Calculated properties

| formula | space group | case | functional | remark | result |
|---|---|---|---|---|---|
| corundum (Al$_2$O$_3$) | - | point defect Al$_{\mathrm{i}}$, charge state -2, total spin 1/2, approximate point group C3 | HSE06 | the state is in doubt | summed spin population Σρ(Al) 0.67 electrons; summed spin population Σρ(O) 0.33 electrons |
| wurtzite AlN | - | V$_{\mathrm{N}}$-H$_{\mathrm{i}}$ pair, charge state -1, total spin 1/2, approximate point group C1 | PBEsol on HSE06 geometries | - | summed spin population Σρ(Al) 0.68 electrons; summed spin population Σρ(H) 0.03 electrons; summed spin population Σρ(N) 0.29 electrons |
| α-quartz SiO2 | P3221 | Al on Si's site next to As on Si's site, charge -1, spin 1/2, about C1 symmetry | DD-PBE0 on HSE06 geometries | this charge is never the stable one | summed spin population Σρ(Al) 0.00 electrons; summed spin population Σρ(As) 0.42 electrons; summed spin population Σρ(O) 0.57 electrons; summed spin population Σρ(Si) 0.01 electrons |
| c-Si | - | Al$_{\mathrm{Si}}$-Au$_{\mathrm{Si}}$ pair, q = -1, S = 1/2, approximate Cs symmetry | r²SCAN on HSE06 geometries | - | summed spin population Σρ(Al) 0.01 electrons; summed spin population Σρ(Au) 0.16 electrons; summed spin population Σρ(Si) 0.83 electrons |